Ca6AuAg (space group I4/mmm), (100) surface, 10.4 Å film / HSE06 / vacuum work function 2.84 eV
hexagonal Ca₃PdGa₃Ge₂ (calcium palladium gallium germanide) (space group P6̄2m, No. 189), (101̄0) surface, d_slab = 17.9 Å / r2SCAN / average DOS within approximately ±0.2 eV of the Fermi level 0.436 states/eV per atom
trigonal TaCo₂NiSi₅ (tantalum cobalt nickel silicide) (space group P3m1, No. 156) / HSE06 / average DOS within approximately ±0.2 eV of the Fermi level 0.157 states/eV per atom
rhombohedral ordered In₀.₇₅Al₀.₂₅Sb (space group R3m, No. 160), phosphorus substituting for antimony (PSb) (site 4 of 4), 1/16 substitution / HSE06 (remark: doubtful: it includes the strain energy of another functional's geometry) / substitution energy 0.01 eV
triclinic ordered ZnS₀.₁₂₅Se₀.₈₇₅ (space group P1, No. 1) / LDA / calculated largest spacing between adjacent energy levels near the Fermi level 1.148 eV / calculated E_gap (HOMO-LUMO) 1.148 eV
tetragonal B1 La1 N1 Rh1 (space group P4/nmm, No. 129) / HSE06 / average DOS within approximately ±0.2 eV of the Fermi level 0.170 states/eV per atom
tetragonal intermetallic Pt₉CuSn₂ (space group P4/mmm, No. 123), gold substituting for platinum (AuPt) (site 4 of 4), 1/18 substitution / rev-vdW-DF2 (remark: doubtful: it includes the strain energy of another functional's geometry) / substitution energy 0.20 eV
orthorhombic intermetallic PdAu₃ (space group Pmm2, No. 25), neutral interstitial hydrogen atom (Hᵢ), in the palladium-rich limit, using a cell of 32 atoms / PET-MAD-S 1.6 (machine-learned potential) / formation energy 0.16 eV